Calculated properties

[r2SCAN, from the optical spectrum] Y2ZrN3 (P-3m1): free-carrier plasma frequency ωp = 4.71 eV
[r2SCAN, from the optical spectrum] CaYC₄ (I4₁/amd): free-carrier plasma frequency ωp = 3.99 eV
[r2SCAN, from the optical spectrum] ScHf₃N (Pmn2₁): free-carrier plasma frequency ωp = 1.93 eV
[r2SCAN+rVV10, from the optical spectrum] Pb₃BiTe₂ (P3̄m1): free-carrier plasma frequency ωp = 4.07 eV
[r2SCAN, from the optical spectrum] MgTaN2 (R-3m): free-carrier plasma frequency ωp = 5.64 eV
[r2SCAN, from the optical spectrum] Li2MgB3 (P63/mmc): free-carrier plasma frequency ωp = 6.55 eV
[r2SCAN, from the optical spectrum] ordered Hf₂.₅Zr₀.₅N₂ (C2/m): free-carrier plasma frequency ωp = 3.60 eV
[r2SCAN, from the optical spectrum] Li5Be12Al12 (I-43m), wavelength: 1240, thickness: 10: free-carrier plasma frequency ωp = 3.75 eV